Computed values

Cd₂PbSTe₂ (space group P3m1)
functional: DFT-PBEsol
min. optical phonon freq. at Γ (imag. as negative): 28.77 1/cm

CuBaSeF (space group P4/nmm)
functional: DFT-PBEsol
min. optical phonon freq. at Γ (imag. as negative): 14.99 1/cm

Ca₄PI₅ (space group C2/m)
functional: DFT-HSE06
min. optical phonon freq. at Γ (imag. as negative): 38.49 1/cm

intermetallic TaNi₂Al (space group Fm3̄m), ε_biax = -0.5% in the (001) plane
functional: DFT-PBEsol
min. optical phonon freq. at Γ (imag. as negative): 126.4 1/cm

CuBC₄N₄ (space group P4̄3m), +2.4% (111) biaxial strain, out-of-plane dimension fixed
functional: DFT-r2SCAN
min. optical phonon freq. at Γ (imag. as negative): 104.1 1/cm
one-third of the trace of the high-frequency dielectric tensor: 3.006
long-wavelength refractive index n_∞ averaged over polarisation directions: 1.734
n_e − n_o: -0.011

zirconium manganese oxide ZrMn₂O₆ (space group P3̄1m), P = 5 GPa
functional: DFT-r2SCAN
remark: not the ground state
min. optical phonon freq. at Γ (imag. as negative): 206.2 1/cm

CsKPdO2 (space group C2/m)
functional: DFT-PBEsol
min. optical phonon freq. at Γ (imag. as negative): 51.86 1/cm
one-third of the trace of the high-frequency dielectric tensor: 4.942
long-wavelength refractive index n_∞ averaged over polarisation directions: 2.223

intermetallic Sc₂AlHg (space group Fm3̄m), in the Sc₂AlIn lattice
functional: DFT-HSE06
min. optical phonon freq. at Γ (imag. as negative): 112.2 1/cm

lithium niobate-type TiMgO₃
functional: DFT-r2SCAN
min. optical phonon freq. at Γ (imag. as negative): 250.0 1/cm
orientation-averaged phonon thermal conductivity at 300 K: 12.62 W/(m K)
phonon thermal conductivity perpendicular to the c-axis at 300 K: 12.67 W/(m K)
lattice contribution to the c-axis thermal conductivity at 300 K: 12.52 W/(m K)
isotopically pure lattice thermal conductivity κ_pure at 300 K, averaged over x, y and z: 12.77 W/(m K)
experiment: TiMgO3 (R-3): thermal conductivity = 6.7 W/(m K) (ceramic, 298 K, 1.7% porosity), thermal conductivity = 7.53 W/(m K) (commercial dielectric ceramic grade)

ZnCuAgGeSe₄ (space group I4̄)
functional: DFT-PBEsol
min. optical phonon freq. at Γ (imag. as negative): 41.78 1/cm
orientation-averaged phonon thermal conductivity at 300 K: 2.390 W/(m K)
phonon thermal conductivity perpendicular to the c-axis at 300 K: 2.448 W/(m K)
lattice contribution to the c-axis thermal conductivity at 300 K: 2.275 W/(m K)
isotopically pure lattice thermal conductivity κ_pure at 300 K, averaged over x, y and z: 2.407 W/(m K)

3C-SiC (space group F4̄3m), +1% (111) biaxial strain, out-of-plane dimension fixed
functional: DFT-PBEsol
min. optical phonon freq. at Γ (imag. as negative): 767.6 1/cm

intermetallic Mg₄LaAg (space group P4/mmm)
functional: MACE-MPA-0 (machine-learned potential)
min. optical phonon freq. at Γ (imag. as negative): 56.82 1/cm

iron silicide Fe₂Si (space group P3̄m1), ε_biax = +0.5% in the (0001) plane
functional: DFT-PBEsol
min. optical phonon freq. at Γ (imag. as negative): 220.8 1/cm

intermetallic Cd₄Cu (space group I4/mmm)
functional: DFT-PBEsol
min. optical phonon freq. at Γ (imag. as negative): 39.79 1/cm

wurtzite InN (space group P63mc), -2.4% uniaxial strain along [11-20]
functional: vdW-DF2
min. optical phonon freq. at Γ (imag. as negative): 81.28 1/cm

cadmium nitride CdN₆ (space group C2), +2.4% uniaxial deformation along [100]
functional: DFT-r2SCAN
min. optical phonon freq. at Γ (imag. as negative): 51.59 1/cm
one-third of the trace of the high-frequency dielectric tensor: 3.294
long-wavelength refractive index n_∞ averaged over polarisation directions: 1.815

PdPtGeSi (space group Pmc21)
functional: MACE-MPA-0 (machine-learned potential)
min. optical phonon freq. at Γ (imag. as negative): 51.69 1/cm

indium aluminum antimonide InAl₃Sb₄ (space group P3m1)
functional: PET-OMat-S (machine-learned potential)
min. optical phonon freq. at Γ (imag. as negative): 31.33 1/cm

Al₂InPAs₂ (space group Immm)
functional: DFT-HSE06
min. optical phonon freq. at Γ (imag. as negative): 83.94 1/cm

ScZrNi2 (space group P4/mmm)
functional: MACE-MPA-0 (machine-learned potential)
min. optical phonon freq. at Γ (imag. as negative): 92.65 1/cm

lithium cadmium iodide Li₂CdI₄ (space group C2/m)
functional: DFT-PBEsol
min. optical phonon freq. at Γ (imag. as negative): 35.08 1/cm
one-third of the trace of the high-frequency dielectric tensor: 4.466
long-wavelength refractive index n_∞ averaged over polarisation directions: 2.113

intermetallic La₃In₂Ga (space group P3̄m1), +0.75% uniaxial deformation along [112̄0]
functional: DFT-HSE06
min. optical phonon freq. at Γ (imag. as negative): 62.13 1/cm

barium cadmium germanide Ba₂Cd₃Ge (space group R3̄m)
functional: DFT-PBEsol
min. optical phonon freq. at Γ (imag. as negative): 51.70 1/cm

barium strontium oxide BaSrO₄ (space group Cmmm), +1% (100) biaxial strain, out-of-plane dimension fixed
functional: r²SCAN+D4
min. optical phonon freq. at Γ (imag. as negative): -87.38 1/cm
one-third of the trace of the high-frequency dielectric tensor: 3.219
long-wavelength refractive index n_∞ averaged over polarisation directions: 1.794